First-principles data

Ca on Sn's site in rutile SnO2 in P42/mnm (charge 0, spin 1, about C2v symmetry, nucleus: Sn with 6 O at 1.96 to 2.14 Å, 2.14 Å from the atom with the most spin, mean of 2 alike) was studied in DD-PBE0 on HSE06 geometries, where its net spin on the atom (in its Voronoi cell) equals -0.006 electrons.